Computed values

| Compound | Space group | Case | Functional | Result |
|---|---|---|---|---|
| trigonal hafnium molybdate | P-3m1, no. 164 | (0001)-plane biaxial strain: -3.6% | r²SCAN+D3(BJ) | strain energy 16.30 meV/atom; half-trace of the in-plane stress tensor (compression negative) -4.482 GPa |
| cubic Mo6PtAg | Pm-3, no. 200 | - | hybrid DFT (HSE06) | density of states N(E) averaged over approximately EF ± 0.2 eV 0.580 states/eV per atom |